Simulation summary

At the rev-vdW-DF2 level, Ti2SiAsTe2 (space group P-4m2) shows a density of 6.03 g/cm³, an energy above competing phases of 39 meV/atom and a states at Fermi level of 0.38 per eV per atom.